DFT results

- polar orthorhombic (Pca21) Hf0.5Zr0.5O2 with La on 6.25% of the cation sites and compensating vacancies on 1.56% of the O sites, (001) film at 0% biaxial strain, one quasi-random Hf15Zr15La2O63 cell, uniform polarization reversal with the polar and spacer layers swapping roles: r2SCAN+rVV10 (remark: the band's highest image may be no saddle) volume per cation at the transition state 34.22 Å^3, calculated electronic band gap (at the transition state) 4.08 eV
- Ru adatom on Ru/Si-terminated Pnma Ru2Si(010), surface reconstruction not considered: PBEsol + transition-state theory with r2SCAN vibrations (remark: the same calculation in r2SCAN missed its lab check on pure metals' adatoms; its lowest form is Ru on Si's site plus Si adatom; this ideal face wouldn't be stable in equilibrium) log10[D_d (cm²/s)] along [100] at T = 300 °C -9.3, log10 of the surface-layer thickness–diffusivity product for mass transport (δD, cm^3 s^-1), 100 °C, along [100], at exact stoichiometry -38.0, log10 of the surface-layer thickness–diffusivity product for mass transport (δD, cm^3 s^-1), 300 °C, along [100], at exact stoichiometry -28.3, log10 of the surface-layer thickness–diffusivity product for mass transport (δD, cm^3 s^-1), 400 °C, along [100], at exact stoichiometry -25.6
- N on O's site in amorphous InGaZnO4 of low density (4.75 g/cm³), at an O site originally bonded to Zn at 1.95 Å, Zn at 2.00 Å, Zn at 2.05 Å, In at 2.06 Å: HISS (remark: a learned potential made the glass; not checked against measurements, and a related check on crystals missed; one site in one model) ΔE_rxn of O vacancy filling (½N₂ reference, charge 0 → -1, E_F = E_C, negative when favored) 0.18 eV, ΔE_rxn of O vacancy filling (½N₂ reference, charge +2 → -1, E_F = E_C, negative when favored) -0.81 eV
- gas-phase dissociative ionization e⁻ + PMe2(NHMe) → PMe(NHMe)⁺ + CH3 + 2 e⁻: PBE0-D3(BJ)//ωB97X-D3(BJ) (remark: not checked against measurements) E_th (thermochemical, 0 K) 9.35 eV
- short-circuited metal-insulator-metal stack (metal: Al(111), insulator: wurtzite Zn₀.₆₇Mg₀.₃₃O(0001)), 8 cation planes thick, ordered alloy with zigzag chains of the rarer cation, fcc Al strained to fit the film, single domain: HSE06 band edges on the r2SCAN+rVV10 line-up (remark: this method missed its lab check; an electrode reconstructed; an interface reacted; carriers spilled into the film in r2SCAN+rVV10, so barriers and fields reflect a pinned band edge, not the interface) electron SBH at the interface on the tail side of the polarization vector 0.09 eV, E_C − E_F at the interface that the polarisation points towards 0.08 eV, Schottky barrier for holes Φ_Bp (P away from the contact) 3.35 eV, hole Schottky barrier height with polarization pointing toward the interface 3.36 eV
- oxidative addition reaction [Rh(acac)] + NH₃ → [RhH(acac)(NH₂)] in the gas phase, acac: acetylacetonate: transition-state theory with Eckart tunneling on CCSD(T)//ωB97X-D3(BJ) (remark: the same calculation in ωB97M-V missed its lab check on rates; a ground state's spin is unsure; needs a change of spin, so may be far slower; may be far slower at low pressure; its basis overbinds saddles with such heavy atoms, so the barrier is probably too low) log₁₀ k_∞ at 100 °C (singlet PES, k_∞ in cm³ molec⁻¹ s⁻¹) -10.0, log₁₀ k_∞ at 200 °C (singlet PES, k_∞ in cm³ molec⁻¹ s⁻¹) -10.8, log₁₀ k_∞ at 300 °C (singlet PES, k_∞ in cm³ molec⁻¹ s⁻¹) -11.3, log₁₀ k_∞ at 400 °C (singlet PES, k_∞ in cm³ molec⁻¹ s⁻¹) -11.6
- hydroxylated monoclinic ZrO₂ (-111) surface with a bridging OH density of 4.5 nm⁻², reaction OH* + BuSH → SBu* + H2O (BuSH = butanethiol), 1.33 nm² supercell: ωB97M-V//r2SCAN+rVV10 (remark: not checked against measurements) reaction energy before product desorption, relative to the separated reactants -1.25 eV, reaction energy between isolated reactants and isolated products -0.18 eV, byproduct desorption energy, E_des 1.07 eV
- the gas-phase silylation Pt(CH2CHCH2)2 + SiH4 → Pt(CH2CHCH2)(SiH3) + CH3CHCH2: PW6B95-D3(BJ)//ωB97X-D3(BJ) (remark: not checked against measurements) ΔH of reaction at 298 K 50.8 kJ/mol
- amorphous In-Ga-Zn oxide (In:Ga:Zn = 1:3:2), O atom (bonded to 1 In, 1 Ga and 1 Zn; 3.83 Å from the defect) at interstitial H (charge +1; as a hydroxyl; nearest metals Ga at 2.4 Å, In at 2.7 Å, In at 2.7 Å, Ga at 3.0 Å and Zn at 3.3 Å): HSE06 on r2SCAN geometries (remark: such values missed their lab check; a learned potential made the glass; the sign means little, as η is near 1) NQCC C_Q for ¹⁷O -4.57 MHz
- corundum (alumina), bromine-for-oxygen substitution, spin-polarized, total moment 1 μB at charge state +2 and 0 μB at charge state +1, not the lowest-energy structure but a metastable one at charge state +2: DD-r2SCAN (remark: one charge is never the lowest (negative U); the carrier changes its orbital on the way; one vibration describes it poorly; from an extrapolated curve; such barriers missed their lab check, and real ones can be far lower) classical activation energy for hole capture at charge +1, from the CC diagram 0.01 eV
- Na on In's site in free-standing monolayer InSe: dielectric-dependent range-separated hybrid r2SCAN (remark: a further charge may be stable) q at E_F = E_VBM + E_g/2 0.00 e, upper end of the range of stable charges 2 e, lower end of the range of stable charges -2 e
- bare Si(100), with buckled dimers (p(2×2)), N atom (bonded to 2 H and C, and to Si of the surface) of intact adsorbed MeNH2, coverage 0.85 per nm²: HSE06 ΔSCF on r2SCAN+rVV10 geometries (remark: not checked against measurements) core-level N 1s binding-energy shift (relative to N bonded to 2 H and C in gaseous MeNH2) 1.51 eV